First-principles data

Within DFT-PBE, a 2D sheet of Mo$_2$GeO$_2$ is found to have a DOS within ~0.2 eV of E$_F$ of 0.934 states/eV per atom.

BaTiNi2Sb2 (R3m) (+2% uniaxial strain along [0001]) was studied in PBEsol+SOC, where its DOS within ~0.2 eV of E$_F$ equals 0.488 states/eV per atom.